Cs3LaY2Se6 (space group C2/m) / r2SCAN+rVV10 / average Bader volume of Cs: 37.6 Å3 / average Bader volume of La: 22.2 Å3 / average Bader volume of Y: 15.6 Å3 / average Bader volume of Se: 38.7 Å3